DFT results

[LAK] NbTaTi2O8 [C2/m, monoclinic] (remark: doubtful): density of states within about 0.4 eV of the Fermi level = 0.349 states/eV per atom, spin polarisation near the Fermi level = 70.17 %
[r2SCAN] β-Ag2Te [P21/c], neutral Ag vacancy (10-fold site), 24-atom cell, Ag-rich: defect formation energy = 0.40 eV